DFT results

At the r2SCAN+U level, Mn3O2F4 [P42/mnm] (T = 600 K) shows a κL ∥ a (within one 100 nm grain) of 2.9 W m-1 K-1, a single-grain lattice thermal conductivity κl (b axis, 100 nm grain) of 2.9 W m-1 K-1 and a lattice thermal conductivity along the c axis within a single 100 nm grain of 4.9 W m-1 K-1.